DFT results

TlFe(SeO4)2 (space group P-3, #147) by r2SCAN meta-GGA → formation energy -0.95 eV per atom
ZrRh7 (space group Fm-3m) by r2SCAN meta-GGA → formation energy -0.37 eV per atom
Ba4Fe3PtO12 (space group Im-3) by DFT (PBE) → formation energy -1.78 eV per atom
Mn2Ni2GeSe (space group P-4m2, #115) by r2SCAN meta-GGA → formation energy -0.31 eV per atom